First-principles data

RPBE on rescaled r2SCAN geometries run on tungsten disilicide [I4/mmm], helium trapped by the tungsten vacancy, He coordinated by 10 Si and 4 W (remark: not checked against measurements) finished: binding energy of interstitial helium to the vacancy excluding ZPE (positive for attraction) = 4.21 eV, trapping energy of interstitial helium at the vacancy (positive if trapping is favourable, including r2SCAN zero-point energy) = 4.25 eV
r2SCAN+rVV10 on rescaled r2SCAN geometries run on cobalt disilicide [Fm-3m], helium trapped by the silicon vacancy, He coordinated by 7 Si and 6 Co (remark: not checked against measurements; a site further from the vacancy may bind it more) finished: binding energy of interstitial helium to the vacancy excluding ZPE (positive for attraction) = 0.00 eV, trapping energy of interstitial helium at the vacancy (positive if trapping is favourable, including r2SCAN zero-point energy) = 0.01 eV